compound; symmetry; theory; remark; InSe–InTe mixing energy (R3m endmembers as reference) [meV/atom]
In2TeSe; Cm; rev-vdW-DF2; doubtful: it includes the strain energy of another functional's geometry; 7.572